Computed values

At the PBEsol level, rhombohedral V2O3 (+3% shear, axes [11-20] and [1-100]) shows an avg. NN distance rNN of 1.944 Å, a min. V–1NN distance of 1.942 Å and a distance from V to its farthest first-shell neighbor of 2.020 Å.
At the PBE level, Ti3Mo3SiGe2 [P-62m, no. 189] (in the Ti3Co3SiGe2 lattice) shows an avg. NN distance rNN of 2.437 Å and an average Mo-site bond length (12 nearest neighbors) of 2.661 Å.
According to PBE+D3(BJ), LuAuH2F2 [R3m, no. 160] (in the LuAgH2F2 lattice) has an avg. NN distance rNN of 2.039 Å and an average Au-site bond length (3 nearest neighbors) of 2.045 Å.
According to PBE, InGaO3 [R3c, no. 161] (+3% biaxial (11-20) strain at constant perpendicular cell length) has an avg. NN distance rNN of 2.013 Å, a min. O–1NN distance of 1.962 Å and a distance from O to its farthest first-shell neighbor of 2.294 Å.
According to r2SCAN, SnGeSi2O8 [P1, no. 1] (+1.5% uniaxial deformation along [001], cell otherwise fixed) has an avg. NN distance rNN of 1.674 Å, a min. O–1NN distance of 1.611 Å and a distance from O to its farthest first-shell neighbor of 1.955 Å.
At the PBE level, GeZn2O3 [C2] (on the lattice of CdZn2O3) shows an avg. NN distance rNN of 1.980 Å and an average Ge-site bond length (4 nearest neighbors) of 2.172 Å.
At the PBEsol level, cubic BiAlO3 (in the BiFeO3 lattice) shows an avg. NN distance rNN of 2.058 Å and an average Al-site bond length (6 nearest neighbors) of 1.901 Å.
At the PBE level, Fe5B2Si [I4/mcm, no. 140] (-2.4% biaxial (001) strain at constant perpendicular cell length) shows an avg. NN distance rNN of 2.073 Å, a min. Si–1NN distance of 2.315 Å and a distance from Si to its farthest first-shell neighbor of 2.575 Å.
According to PBEsol, an ultrathin sheet of GaSe (biaxially strained in plane by +2%) has an avg. NN distance rNN of 2.458 Å, a geometric thickness (center to center of the outermost atoms) of 4.719 Å, a min. Ga–1NN distance of 2.435 Å and a distance from Ga to its farthest first-shell neighbor of 2.481 Å.
At the PBEsol level, W2MoGe3Si3 [Cm, no. 8] (+1.5% uniaxial deformation along [001], cell otherwise fixed) shows an avg. NN distance rNN of 2.631 Å, a min. W–1NN distance of 2.628 Å and a distance from W to its farthest first-shell neighbor of 2.751 Å.
At the PBEsol level, VWO5 [I4mm, no. 107] (in the IrWO5 lattice) shows an avg. NN distance rNN of 1.844 Å and an average V-site bond length (5 nearest neighbors) of 1.860 Å.
At the PBEsol level, Si6GeSn5 [Cm, no. 8] (+4.5% shear, axes [010] and [001]) shows an avg. NN distance rNN of 2.461 Å, a min. Sn–1NN distance of 2.569 Å and a distance from Sn to its farthest first-shell neighbor of 2.836 Å.
According to r2SCAN, Zn4SnSiO8 [F-43m] (+1.2% shear strain between [110] and [001]) has an avg. NN distance rNN of 1.876 Å, a min. O–1NN distance of 1.678 Å and a distance from O to its farthest first-shell neighbor of 2.041 Å.
At the PBE level, Ni2PBr [R3m, no. 160] (in the Cu2PBr lattice) shows an avg. NN distance rNN of 2.245 Å and an avg. 1NN shell distance (Ni site) of 2.341 Å.
At the r2SCAN level, Pb4SeSTe2 [P4/mmm, no. 123] (+1.5% shear, axes [001] and [110]) shows an avg. NN distance rNN of 3.164 Å, a min. S–1NN distance of 3.164 Å and a distance from S to its farthest first-shell neighbor of 3.168 Å.
At the PBE level, CrNbCN [P4/mmm, no. 123] (in the TiNbCN lattice) shows an avg. NN distance rNN of 2.183 Å and an average Cr-site bond length (6 nearest neighbors) of 2.189 Å.
At the PBE level, GeSi2O6 [C2] (+1% biaxial strain in the (100) plane) (remark: doubtful) shows an avg. NN distance rNN of 1.657 Å and a distance from O to its farthest first-shell neighbor of 1.770 Å.
At the LDA level, an ultrathin sheet of In2Te3 (biaxially strained in plane by +0.75%) shows an avg. NN distance rNN of 2.891 Å, a geometric thickness (center to center of the outermost atoms) of 6.897 Å, a min. Te–1NN distance of 2.839 Å and a distance from Te to its farthest first-shell neighbor of 3.098 Å.
At the PBEsol level, Cd3Se2Te [P3m1, no. 156] (+2.25% uniaxial deformation along [0001], cell otherwise fixed) shows an avg. NN distance rNN of 2.685 Å, a min. Se–1NN distance of 2.653 Å and a distance from Se to its farthest first-shell neighbor of 2.684 Å.
At the PBEsol level, an ultrathin sheet of FeSe (in the FeTe lattice) (remark: doubtful: the cells may be in different spin or electronic states, so their differences needn't come from the stated change) shows an avg. NN distance rNN of 2.274 Å, a geometric thickness (center to center of the outermost atoms) of 2.841 Å and an average Se-site bond length (4 nearest neighbors) of 2.274 Å.
At the PBE level, TaCuAl2 [I4/mmm, no. 139] (+2.25% shear, axes [100] and [001]) shows an avg. NN distance rNN of 2.694 Å, a min. Cu–1NN distance of 2.697 Å and a distance from Cu to its farthest first-shell neighbor of 2.908 Å.
According to r2SCAN, an ultrathin sheet of PbO has an avg. NN distance rNN of 2.322 Å, a geometric thickness (center to center of the outermost atoms) of 2.409 Å, a length of lattice vector a of 3.971 Å and an average Pb-site bond length (4 nearest neighbors) of 2.322 Å.
According to PBEsol, Ta2InSnS4 [P-6m2, no. 187] (+1.5% uniaxial deformation along [0001], cell otherwise fixed) has an avg. NN distance rNN of 2.557 Å, a min. Sn–1NN distance of 2.815 Å and a distance from Sn to its farthest first-shell neighbor of 2.850 Å.
According to PBEsol, YAl3 [Pm-3m, no. 221] (in the YPt3 lattice) has an avg. NN distance rNN of 2.872 Å and an average Al-site bond length (12 nearest neighbors) of 2.872 Å.